Computed values

Task: estimate the RPBE result for the neutral tellurium vacancy (V_Te) (6-fold site) in a sheet of Sb2Te3 (45-atom simulation cell, biaxially strained in-plane by -2%) (remark: doubtful).
Answer: total magnetic moment per cell 0.500 μB and maximum local spin moment 0.029 μB